Simulation summary

1. SnPd6La2(10-11) (P-3m1), 7.7 Å thick film: PBEsol E_vac − EF 2.98 eV
2. beta-KP2SbSe6, neutral P-site vacancy (site 2 of 2), 40-atom supercell, referenced to the pure elements: HSE06 energy of formation 1.83 eV
3. AlIn2Zr (I4/mmm): PET-OMat-S (machine-learned potential) C44 57.09 GPa, Hill-averaged Poisson ratio 0.216, longitudinal sound velocity vl (polycrystalline) 4.847 km s⁻¹, polycrystalline shear wave velocity 2.916 km s⁻¹, Debye temperature from elastic constants 347.9 K
4. Cu7Au3 (C2/m): PET-OMat-S (machine-learned potential) bulk modulus 140 GPa
5. H6PNO4 (I-42d), Si on the N site, 1 out of 4: HSE06 computed maximum bandgap in the neighbourhood of the Fermi energy 5.756 eV, computed E_gap (HOMO-LUMO) 1.054 eV, total spin moment ms of the cell 1 μB, max. atomic spin moment ms 0.227 μB [measured: undoped H6PNO4 (I-42d): optical gap = 6.8 eV (approximate one-photon absorption edge)]
6. Ni4Pt3Co (P4/mmm): SevenNet-l3i5 (machine-learned potential) polycrystalline shear modulus in the Voigt-Reuss-Hill approximation 75.22 GPa, modulus of elasticity (Hill average) 202.3 GPa, C11 351.7 GPa, C12 146.8 GPa, C13 192.2 GPa, C33 226.9 GPa
7. Y5RhAu4 (P4/mmm): HSE06 (remark: doubtful: it includes the strain energy of another functional's geometry) formation energy -0.91 eV per atom
8. Mg2CdHgZn4Te8 (Amm2): PBEsol mixing energy relative to MgCdZn2Te4 and MgHgZn2Te4 in the I-42m structure 0.001 meV/atom, hole conductivity effective mass (directional harmonic mean) 0.210 m₀
9. Y3PTe2(10-10) (P-3m1), 14.3 Å thick film: r2SCAN+SOC density of states within about 0.2 eV of the Fermi energy 0.475 states/eV per atom
10. Co3MnMgO8 (C2), neutral Mn self-interstitial, periodic cell with 26 atoms: N12 (remark: doubtful: the moment doesn't fit the electron count, so bands are partly filled on this k-mesh) computed E_gap (HOMO-LUMO) 0.000 eV
11. ScAsO3 (R3m), neutral interstitial Ne atom, periodic cell with 35 atoms: r2SCAN maximum atomic displacement in the host lattice 0.104 Å
12. VHfS2Se2, freestanding sheet: HSE06 (remark: doubtful) E_vac − EF 6.16 eV
13. CsIF6 (R-3), (11-20) surface, 12.2 Å film: HLE16 electron affinity χ 5.88 eV
14. CaO(10-10) (P6_3/mmc), 10.3 Å thick film: PBEsol E_surf 0.79 J/m2 [measured: CaO (Fm-3m): mean surface energy = 1.31 J/m² (heat of solution)]
15. Pt2MgSi2(010) (C2/m), 13.7 Å thick film: HSE06 E_vac − EF 4.30 eV
16. AlNiNO (P4/nmm): r2SCAN C33 152.6 GPa, C44 33.18 GPa, Hill-averaged Poisson ratio 0.372, longitudinal sound velocity vl (polycrystalline) 7.170 km s⁻¹, polycrystalline shear wave velocity 3.233 km s⁻¹, Debye temperature from elastic constants 497.9 K
17. Ga2CoMg(010) (P2_1/c), 3.6 Å thick film: r2SCAN nearest-neighbor distance averaged over all atoms 2.381 Å, vertical distance between the film's topmost and bottommost nuclei 3.175 Å, shortest interatomic distance d_min 2.277 Å
18. HfCa6Se2S6 (Fm-3m): PBEsol average volume per atom 24.3 Å3/atom
19. Cu2Rh4Sc2B (I4/mmm), Ga on the B site, 1 out of 4: r2SCAN density of states within about 0.4 eV of the Fermi energy 0.353 states/eV per atom
20. Pt12AgZn3 (P4/mmm), neutral Zn-on-Pt antisite (site 2 of 5), 32-atom cell: r2SCAN mean outward relaxation of the nearest neighbours around the defect -0.029 Å, maximum atomic displacement in the host lattice 0.049 Å
21. FeF2(110) (C2/m), 3.7 Å thick film: PBEsol (remark: not the ground state) electron affinity χ 4.92 eV
22. In2Mg7 (P-31m): HSE06 (remark: doubtful) density of states within about 0.2 eV of the Fermi energy 0.256 states/eV per atom
23. GeI2 (R-3m), freestanding sheet, 2-layer: LDA ionization potential 6.00 eV
24. BeGeAs2 (I-42d), (110) surface, 15.3 Å film: PBEsol ionization potential 4.96 eV